1. Sb2Te3, neutral Te-on-Sb antisite in a sheet, 35-atom cell: revPBE (remark: doubtful) total magnetic moment per cell 0.474 μ_B, maximum local spin moment 0.060 μ_B
2. ordered Sc₀.₅In₀.₅N (No. 166), neutral V(Sc) defect, periodic cell with 28 atoms: PBE (remark: doubtful: the moment doesn't fit the electron count, so bands are partly filled on this k-mesh) total magnetic moment per cell 0.835 μ_B, maximum local spin moment 0.072 μ_B
3. aluminum trifluoride (No. 221), neutral Liᵢ defect, periodic cell with 32 atoms: PBE (remark: doubtful) total magnetic moment per cell 0.000 μ_B, maximum local spin moment 0.000 μ_B
4. ordered MgSn₀.₅Si₀.₅N₂ (No. 82), neutral V(Mg) defect (site 2 of 2), periodic cell with 32 atoms: PBEsol total magnetic moment per cell 2 μ_B, maximum local spin moment 0.327 μ_B
5. ferroelectric LiTaO3 (R3c), neutral Ta vacancy, 40-atom cell: PBEsol total magnetic moment per cell 4.999 μ_B, maximum local spin moment 0.822 μ_B
6. ordered Sc₀.₅Al₀.₅N (No. 156), S(N) defect (next to 3 Al and 1 Sc), site fraction 1/18: LDA (remark: doubtful) total magnetic moment per cell 0.009 μ_B, maximum local spin moment 0.002 μ_B
7. ordered Sb₂S₀.₅SeTe₁.₅, As(Se) defect (6-fold site) in a sheet, site fraction 1/4: LDA (remark: doubtful) total magnetic moment per cell 0.333 μ_B, maximum local spin moment 0.098 μ_B
8. Mg2Cd4Se3Te3 (P3m1), Sb substituting for Cd (site 2 of 4), 1 in 12: vdW-DF-cx (remark: doubtful: the moment doesn't fit the electron count, so bands are partly filled on this k-mesh) total magnetic moment per cell 0.778 μ_B, maximum local spin moment 0.414 μ_B
9. ordered In₀.₄Ga₀.₆N (No. 160), neutral V(N) defect (site 5 of 5), periodic cell with 30 atoms: PBEsol (remark: doubtful) total magnetic moment per cell 0.123 μ_B, maximum local spin moment 0.010 μ_B
10. CdCu₂SiSe₄ (No. 82), Mn(Cu) defect (site 2 of 2), dopant: Mn, 25%: PBEsol total magnetic moment per cell 4.094 μ_B, maximum local spin moment 3.755 μ_B
11. ScAlO3 (R32), Zn substituting for Al, 1 in 8: PBE total magnetic moment per cell 1 μ_B, maximum local spin moment 0.094 μ_B
12. willemite-II trisilicon tetranitride, neutral V(N) defect, periodic cell with 28 atoms: PBEsol+D3(BJ) total magnetic moment per cell 1 μ_B, maximum local spin moment 0.201 μ_B